When the gas-phase dissociation LaCl2(SH) → LaCl2 + SH is calculated with B2GP-PLYP-D3(BJ)//ωB97X-D3(BJ) (remark: not checked against measurements), the BDE at 0 K is 3.94 eV. We ran ωB97M-V//ωB97X-D3(BJ) on the gas-phase dissociation TaCl4(NHMe) → TaCl3(NHMe) + Cl (remark: not checked against measurements) and found that its BDE at 0 K is 3.78 eV. We ran ωB97M-V//ωB97X-D3(BJ) on the reaction AlH$_3$(OH$_2$)(g) → AlH$_3$(g) + H$_2$O(g) (remark: not checked against measurements) and found that its BDE at 0 K is 0.75 eV. When the reaction RuBr(CO)$_3$(g) → RuBr(CO)$_2$(g) + CO(g) is calculated with ωB97M-V//ωB97X-D3(BJ) (remark: not checked against measurements), the BDE at 0 K is 1.22 eV. When the reaction As(O)H$_2$(g) → As(O)H(g) + H(g) is calculated with CCSD(T)//ωB97X-D3(BJ) (remark: not checked against measurements), the BDE at 0 K is 1.53 eV. We ran B2GP-PLYP-D3(BJ)//ωB97X-D3(BJ) on the reaction GaBrI(g) → GaI(g) + Br(g) (remark: not checked against measurements) and found that its BDE at 0 K is 1.67 eV. When the reaction BH$_2$Br(g) → BHBr(g) + H(g) is calculated with B2GP-PLYP-D3(BJ)//ωB97X-D3(BJ) (remark: not checked against measurements), the BDE at 0 K is 4.36 eV. When the gas-phase dissociation MoMeF → MoF + CH3 is calculated with ωB97M-V//ωB97X-D3(BJ) (remark: not checked against measurements), the BDE at 0 K is 2.44 eV.